Computed values

Formula; Symmetry; Case; Functional; Remark; Result
Zn6Se5Te; Cm, #8; As_Se center (site 3 of 5), 1 out of 15; r2SCAN; -; "lattice constant a 15.07 Å; lattice constant b 4.016 Å; lattice constant c 9.737 Å; mean distance from the doped site to its 4 nearest neighbours 2.385 Å; change in volume per atom -0.232 %"
Au2ClF3; C2, #5; -; rVV10; -; bulk modulus 37 GPa
L12 Pt3Al; -; Mn_Pt center, 1 out of 24; r2SCAN+rVV10; -; "density of states within about 0.4 eV of the Fermi level 0.505 states/eV per atom; spin polarisation near the Fermi level 10.36 %; net spin moment of the cell 4.414 μB; largest spin moment on one atom 3.970 μB"
Bi2S2Se; -; As_Se center in a sheet, 1 out of 7; LDA; doubtful: it includes the strain energy of another functional's geometry; substitution energy 1.70 eV
Zr4Co7Ge6; Im-3m, #229; -; HSE12s; -; density of states within about 0.4 eV of the Fermi level 0.547 states/eV per atom
Ta3W2Ru; P4/mmm; -; HISS+SOC; -; calculated band gap 0.00 eV
RhPt2Zn; I4/mmm, #139; (100) surface plane, 7.7 Å thick; PBEsol+DMFT; -; "largest lasting moment of a d shell in the paramagnet 0.262 μB; largest instantaneous moment of a d shell 1.256 μB; mass enhancement of the quasiparticles 1.190"
Ca2AuGa; Fm-3m, #225; -; PBEsol; -; "density of states within about 0.2 eV of the Fermi level 0.568 states/eV per atom; mean Fermi velocity 7.616 10⁵ m/s; shear modulus (Hill average) 24.49 GPa; Young's modulus (Hill average) 63.21 GPa; elastic constant C11 67.13 GPa; elastic constant C12 41.87 GPa"